Calculated properties

low-density non-crystalline InGaZnO4 (mass density 4.75 g/cm³), O atom (bonded to 1 In, 1 Ga and 1 Zn at 1.82 to 2.07 Å) (the higher in coupling of 2 such), quenched sample no. 6, free of defects / LAK on r2SCAN geometries (remark: such values missed their lab check; a learned potential made the glass) / ¹⁷O quadrupole coupling constant (C_Q) 5.15 MHz